Simulation summary

Formula  Space group  Case  Theory  Remark  Result
orthorhombic Rh4NbMg5  Cmmm, No. 65  (010) face, sites: 2  the study of adsorption in the RPA (on RPBE's orbitals and structures)  -  RPA site-preference energy of CO (top minus best other site) -0.02 eV
monoclinic InRbO2  C2/c, No. 15  -  a learned potential, on slabs that it relaxed and DFT didn't  -  area-weighted surface energy of the Wulff shape (MLIP-relaxed slabs, no DFT relaxation) 0.29 J m⁻²; surface area share of the dominant form in the equilibrium morphology (slabs relaxed by ML potential, not DFT) 63 %; Wulff shape flatness (MLIP-relaxed slabs, no DFT relaxation) 1.27; elongation of the Wulff construction from slabs optimized with a machine learning interatomic potential but not with DFT 2.51; Wulff shape sphericity (MLIP-relaxed slabs, no DFT relaxation) 0.79
triclinic NiAlO5As  P-1, No. 2  -  r2SCAN+U  -  site magnetic moment (max.) 1.71 μB; saturation magnetization 0.00 T; magnetic energy difference ΔE = E_other − EFM (lowest-energy other order) -3 meV per magnetic atom
tetragonal AgYO2  I41/amd, No. 141  -  r2SCAN  -  mass per unit volume 5.91 g cm⁻³; cohesive energy of the solid 5.55 eV atom⁻¹
monoclinic Sr2BeSO6H2F2  C2, No. 5  -  a search for surface states (r2SCAN)  may differ on a face or cut of like energy  theoretical energy range of the band gap covered by surface states 0.61 eV; theoretical in-gap extent of occupied surface states above the bulk VBM 0.50 eV; theoretical extent of unoccupied surface states into the band gap 0.11 eV
monoclinic Mg2AsN3  Cc, No. 9  -  HSE06  -  enthalpy of formation -0.48 eV atom⁻¹
orthorhombic Ta2YCsO7  Pmc21, No. 26  -  HSE06  -  net magnetic moment μ 0.00 μB per atom
trigonal NbKN2  P3121, No. 152  -  r2SCAN  -  shear modulus 42 GPa; modulus of elasticity in tension 107 GPa
rhombohedral BiTe (bismuth monotelluride)  R-3m, No. 166  wavelength: 633, thickness: 10  r2SCAN, for the best-conducting or the mean polarisation  above a zero of ε1 at 6.32 eV that is too damped to count  ħω_p of the lowest plasmon (most conductive polarisation or polarisation average) 16.30 eV
Mg2HfGe5Se12  P312  -  r2SCAN  -  enthalpy of formation -0.67 eV atom⁻¹
trigonal PrClF2  P-3m1, No. 164  -  HSE06  4f levels left out  theoretical minimum direct band gap 7.07 eV
MgSnAs2  P-4m2  -  r2SCANh  -  V/N 27.3 Å^3/atom